DFT results

Q: What does DFT-HSE06 give for LiInO2 (I4_1/amd)?
A: The volume per atom is 11 Å³/atom.

Task: estimate the r2SCAN+D4 result for Cd3Te3O8Cl2 (P2_12_12).
Answer: ρ 5.89 g cm⁻³ and energy relative to competing phases 41 meV per atom

Q: What does r2SCAN+rVV10 with independent particles and HSE06's gap, where absorption reaches 1 per μm give for Cs2AgI5 (Pm) (remark: by direct transitions alone, 0.11 eV above the indirect gap)?
A: The photon energy at which the absorption coefficient reaches 1 μm⁻¹ is 1.96 eV.

Q: What does DFT-r2SCAN give for LaNiGe (P-6m2) (element: Ni)?
A: The mean Ni 2p3/2 core-level shift due to screening is -0.18 eV.

Task: estimate the r2SCAN+rVV10, for the best-conducting or the mean polarisation result for Pt3Pb2Te2 (P-3m1).
Answer: lowest plasmon energy (best-conducting or mean polarization) 15.60 eV

Q: What does DFT-HSE06 give for AcTaSiO6 (P312)?
A: The calculated E_g is 5.1 eV.

Task: estimate the DFT-r2SCAN result for B2 YbAg.
Answer: bulk elastic modulus 53 GPa

Task: estimate the DFT-PBEsol result for TaBeB (P-6m2).
Answer: ρ 11.38 g cm⁻³ and DOS at E_F 0.06 per eV per atom

Q: What does DFT-r2SCAN give for La2Cd3Sn3O12 (P-1)?
A: The volume per atom is 13 Å³/atom.

Q: What does r2SCAN, from the optical spectrum give for CaCuZn4 (P-6m2)?
A: The intraband plasma frequency is 6.39 eV.

Task: estimate the r2SCAN+rVV10 result for NaHgSb (P6_3/mmc).
Answer: magnetic moment per atom 0.0 Bohr magnetons per atom

Q: What does r2SCAN+D4 give for Hg2SO3F2 (Pm)?
A: The volume per atom is 18 Å³/atom.

Task: estimate the DFT-r2SCAN result for Rb2Ag3P2 (P3m1).
Answer: magnetic moment per atom 0.0 Bohr magnetons per atom

Q: What does HSE06+D3 give for Cu3Ga3Te2I8 (C222)?
A: The formation energy is -0.4 eV/atom.

Q: What does r2SCAN+rVV10 give for Rb2CuIrF6 (Fm-3m)?
A: The formation energy is -2.2 eV/atom.

Q: What does DFT-r2SCAN give for LiBi3O4I2 (Amm2)?
A: The calculated minimum direct band gap is 2.72 eV.

Task: estimate the DFT-r2SCAN result for NiSiP (P21/c).
Answer: magnetic moment per atom 0.0 Bohr magnetons per atom

Q: What does DFT-PBE give for ordered CaMg0.5Cd0.5 (Fm-3m)?
A: The magnetic moment per atom is 0.0 Bohr magnetons per atom.

Task: estimate the DFT-HSE06 result for Li3NbO4 (P-1).
Answer: calculated E_g 5.9 eV

Q: What does DFT-r2SCAN give for LaPd3H4 (Pm-3m)?
A: The formation energy is -0.2 eV/atom.

Task: estimate the DFT-r2SCAN result for Sr3CdZn5O9 (Cc) (remark: without LO-TO splitting).
Answer: top zone-centre optical mode 574 cm⁻¹

Q: What does DFT-r2SCAN give for Sr3Cu2(CN2)N2 (C2)?
A: The magnetic moment per atom is 0.0 Bohr magnetons per atom.

Q: What does DFT-r2SCAN give for Li5NiCuSi2 (P2_1/m)?
A: The volume per atom is 13 Å³/atom.

Q: What does DFT-r2SCAN give for Cs2(N3)Cl (P4/mmm)?
A: The ω_max(Γ) without LO-TO splitting is 2146 cm⁻¹, the scattering efficiency S of the strongest band at Raman shifts from 120 to 400 cm⁻¹ is 0.0 10⁻⁹ per cm and steradian and the Raman efficiency summed over all non-longitudinal modes between 120 and 400 cm⁻¹ is 0.0 10⁻⁹ per cm and steradian.